Simulation summary

Formula	Space group	Method	ε′(633 nm)	Im(ε) at 633 nm
GaRhFeTa	F-43m	r2SCAN meta-GGA	12	19
CuRu2Y4	R-3m	r2SCAN meta-GGA	-4.0	21
9R sodium	-	r2SCAN meta-GGA	-8.6	0.60
Rh2RuFe	I4/mmm	r2SCAN meta-GGA	-28	51
Sc6Sn2O	P-3m1	r2SCAN meta-GGA	4.8	16
Rh6VTi	P4/mmm	r2SCAN meta-GGA	-8.0	54
In2Au2Sr	Pnma	r2SCAN meta-GGA	-13	13
ordered Ta0.5Nb0.5Fe2	F-43m	r2SCAN meta-GGA	0.78	33
Zn2NiCa	Cmcm	r2SCAN meta-GGA	-8.7	13
Li9Ge4	Cmcm	r2SCAN meta-GGA	1.7	7.7
Mg13Sc3	Amm2	r2SCAN meta-GGA	-14	17
Al3Ni2Y5	Cmcm	r2SCAN meta-GGA	-1.6	17